DFT results

Crystal  Symmetry  Functional  Remark  Result  expt.
Al1 Mn1 O4 V1  Imma  r2SCAN+U  -  crystal density 4.46 g/cm³  -
tetragonal CsAuI$_{3}$  I4/mmm  GGA-PBE  -  calculated band-gap energy 0.8 eV  band gap 1.31 eV
K35F39  P2/m  r2SCAN+rVV10  -  incompressibility 21 GPa  -
Hf1 I5 Na1  Cmmm  r²SCAN  -  magnetic moment 0.0 μB per atom  -
B4 N4 V1  P6$_{3}$/mmc  r²SCAN  -  V/N 7 A^3/atom  -
Au3 Cu3 Ge1  R$\bar{3}$m  r²SCAN  -  magnetic moment 0.0 μB per atom  -
Be2 N2 Zn1  P$\bar{3}$m1  r²SCAN  -  crystal density 4.45 g/cm³; E$_{coh}$ 4.45 eV per atom  -
chalcopyrite LiInTe$_{2}$  I$\bar{4}$2d  HSE06  -  calculated minimum vertical gap between the valence and conduction bands 2.26 eV  band gap 1.46 eV (chalcopyrite)
Co1 I3 O9  P6$_{3}$  r2SCAN+rVV10  -  heat of formation -0.5 eV per atom  -
I2 Lu3 Na1 O4  Cmcm  GGA-PBE  -  heat of formation -2.6 eV per atom  -
Br2 Fe1 Rb1 Se1  Pbcm  r2SCAN+rVV10  -  V/N 32 A^3/atom  -
Li1 Na1 S1  P4/nmm  G0W0 with the Bethe-Salpeter equation (from r2SCAN)  -  calculated optical bandgap at the G0W0/BSE level 5.07 eV; energy of the lowest-lying direct excitonic state at the G₀W₀+BSE level 5.07 eV; calculated binding energy of the exciton associated with the optical gap 0.35 eV  -
As2 Cl1 Li1 O3  P6mm  r2SCAN+rVV10  -  crystal density 3.57 g/cm³; E$_{hull}$ (compound itself excluded from the hull) 38 meV per atom; E$_{coh}$ 4.01 eV per atom  -
I1 Mo1 O7 Sc1  P$\bar{1}$  r2SCAN+D4  -  magnetic moment 0.0 μB per atom  -
B1 Co4 Nd1  P6/mmm  r²SCAN  4f moments left out; the magnetic order is undecided  highest magnetic moment on any atom 1.97 Bohr magnetons; magnetization 0.67 T  ordered moment 2.4 μB (for Nd, 2 K, 1a site), saturation moment per atom 0.98 μB
Cs2 K1 Mn1 O4  P2$_{1}$/m  r2SCAN+U  -  crystal density 4.12 g/cm³; E$_{hull}$ (compound itself excluded from the hull) -11 meV per atom  -